DFT results

dysprosium aluminate [Pnma], element: O by SCAN (remark: 4f moments left out) -> binding energy of the loosest O atom 7.19 eV, volume that the loosest O atom takes up 1.2 Å³, change of the cell's net moment with one O atom removed 0.00 μB